Rb2AgHg in P21/m / r²SCAN / field gradient Vzz (Hg) 19.2 ×10²¹ V/m² / field gradient's asymmetry (Hg) 0.95 / quadrupole coupling size (Hg) 180 MHz / highest NQR line (Hg) 103 MHz
beta-HfNI / HSE06 + SOC / undoped Seebeck coefficient with scattering by density of states (600 K) 863 μV/K
PdP3 in Im-3 / r²SCAN / lowest plasmon 19.00 eV
Ta7BiO19 in P-6c2, at a temperature of 300 K / r²SCAN / lattice thermal conductivity (c) 2.7 W/(m K)
LaCaSb in I4/mmm / r2SCAN+rVV10 / field gradient's asymmetry (La) 0.00 / field gradient's asymmetry (Sb) 0.00
Ba2Pd3AuGe4 in P-4m2 / r²SCAN / quadrupole coupling size (Au) 136 MHz / highest NQR line (Au) 67.8 MHz
HgZnSeS in R3m / r2SCAN+rVV10 / rms displacement at 298 K (S, c) 0.124 Å / rms displacement at 298 K (S, perpendicular to c) 0.147 Å
Ca2IrInN in P4/mmm, 193Ir Mössbauer spectrum / r²SCAN / quadrupole splitting (Ir) -6.00 mm/s / field gradient Vzz (Ir) -38.9 ×10²¹ V/m² / field gradient's asymmetry (Ir) 0.00
Heusler SnPd2Sc, neutral vacancy on the Sn sublattice, Sn-rich regime / r²SCAN (remark: ends as Pd on Sn's site beside a vacancy of Pd) / change of net moment 0.0 μB
bixbyite In2O3 in Ia-3, interstitial As, optimal growth conditions for forming the defect / r2SCAN with HSE06 band edges / formation energy with Fermi level in mid gap 0.73 eV
ZrPt2In7 in I4/mmm / r²SCAN / field gradient Vzz (Pt) 1.22 ×10²¹ V/m² / field gradient's asymmetry (Pt) 0.00
BaIrSnGe2 in I4mm / r²SCAN / field gradient Vzz (Ir) 1.54 ×10²¹ V/m² / field gradient's asymmetry (Ir) 0.00
BiPt2Zr2 in P4/mbm / r²SCAN / field gradient Vzz (Pt) -17.5 ×10²¹ V/m² / field gradient's asymmetry (Pt) 0.22
RhZnF5 in C2/c / r²SCAN / electron polaron mass 4.7 m_e
CaBa2F8 in Cm / r2SCAN shifted to the HSE06 gap / Abbe number 9.5
BiHg2Rb2 in Immm / r2SCAN+rVV10 / field gradient Vzz (Hg) 38.6 ×10²¹ V/m² / field gradient's asymmetry (Hg) 0.26
α-Ti4Bi2O11, Ti on the Bi site / r2SCAN with HSE06 band edges (remark: further charges may be stable) / transition level below conduction band (+1/0) 0.58 eV
Ga7AuSr2 in P-4m2 / r²SCAN / quadrupole coupling size (Au) 169 MHz / highest NQR line (Au) 84.5 MHz
cubic InSb (111)A deposited on hexagonal Al5C3N (0001) / r2SCAN+rVV10 / interface dipole 0.78 eV
1L ZrSe3 in contact with Tl (0001) / r2SCAN+rVV10 (remark: the sheet didn't stay whole) / change of vacuum level on adding the sheet 1.482 eV
GaNbO4 in C2/m, Ga on Nb's site / r2SCAN with HSE06 band edges / transition level above valence band (+2/+1) 0.87 eV / transition level below conduction band (+2/+1) 4.25 eV
Ir2Rh9Cr in P4/mmm, 193Ir Mössbauer spectrum / r²SCAN / quadrupole splitting (Ir) 0.07 mm/s
AuLaSb2 in I4/mmm / r2SCAN+rVV10 / quadrupole coupling size (Au) 50.3 MHz / highest NQR line (Au) 25.1 MHz
Ge3N4 in P31c, vacancy on the Ge sublattice, Wyck. 6c, x/a = 0.09, y/b = 0.83, z/c = 0.3 / HSE / transition level above valence band (+2/0) 0.91 eV / transition level below conduction band (+2/0) 2.89 eV / transition level above valence band (0/-2) 2.85 eV / transition level below conduction band (0/-2) 0.94 eV